First-principles data

Task: estimate the r2SCAN+rVV10 result for a free-standing Hf0.5Zr0.5O2 slab (parent phase: tetragonal P42/nmc, orientation: (101), cation layers: 6) (indexed on a 3.6 × 3.6 × 5.2 Å cell, Hf and Zr in alternate planes, with 2 H2O taken up on each face, doped with 1 La for Hf and 1 interstitial H per 45 Å² cell, dopants in the second cation layer at the face with the higher vacuum level before doping) (remark: this method missed its lab check).
Answer: ΔE_seg referenced to the film's central layers (negative if exothermic) -0.602 eV per La

Task: estimate the LDA on r2SCAN+rVV10 geometries result for a freestanding anatase-phase (I41/amd) TiO2 nanosheet with (101) faces and 6 cation layers (2×1, no adsorbates, 1 La_Ti + 1 F_O / 39 Å², dopants in the outermost cation layer) (remark: the same calculation in r2SCAN+rVV10 missed its lab check).
Answer: ΔE_seg referenced to the film's central layers (negative if exothermic) -1.797 eV per La

Task: estimate the one-shot HSE06 on r2SCAN+rVV10 orbitals and geometries result for a free-standing (111) slab of monoclinic (P21/c) HfO2 with 6 cation layers (La-doped in the first subsurface cation layer, 2 La on Hf sites and 1 oxygen vacancy per 49 Å², unpassivated) (remark: the same calculation in r2SCAN+rVV10 missed its lab check).
Answer: ΔE_seg referenced to the film's central layers (negative if exothermic) -0.741 eV per La

Task: estimate the one-shot HSE06 on r2SCAN+rVV10 orbitals and geometries result for a free-standing (110)-cut membrane of rutile-structured GeO2 (P42/mnm) comprising 6 cationic layers (2×1 lateral cell (36 Å²), no adsorbates, 2 substitutional La at Ge sites and 1 V_O, dopants in the subsurface cation layer) (remark: the same calculation in r2SCAN+rVV10 missed its lab check).
Answer: ΔE_seg referenced to the film's central layers (negative if exothermic) -0.168 eV per La